Calculated properties

harmonic transition-state theory on r2SCAN+rVV10//rev-vdW-DF2 gives loss of SiH₃ from adsorbed SiH₃CH₃, giving CH₃* and SiH₃*, on Si-terminated NbSi₂(101̄2) already carrying 7.8 CH₃O per nm² (cell cross-section 1.53 nm^2) (remark: the same calculation in rev-vdW-DF2 missed its lab check on clean surfaces' barriers; the surface itself rearranges; the layer rearranges into a higher form than its reference, and a lower one may exist; only an estimate, as no saddle converged) a log10 of the backward rate constant in site⁻¹ s⁻¹ at 300 °C and unit coverages of -1.4 and a log10 of the probability of reaction per impinging gas molecule at 300 °C, provided the layer does not block it of -23.9.